DFT results

Calculations on Ca₂MnOsO₆ (P2₁/c) with r²SCAN yield a density of 6.16 g/cm^3, an energy above the convex hull of competing phases of 16 meV atom⁻¹ and a cohesive energy E_c of 5.58 eV per atom.